zinc-blende GaAs [F-43m], interstitial Ti, charge +1, spin 3/2, about Td symmetry, nucleus: As with 4 Ga at 2.45 to 2.46 Å, 6.34 Å from the atom with the most spin, mean of 24 alike by DD-PBE0 on HSE06 geometries -> quadrupole coupling eQVzz/h of ⁷⁵As -3.21 MHz, net spin on the atom (in its Voronoi cell) 0.003 electrons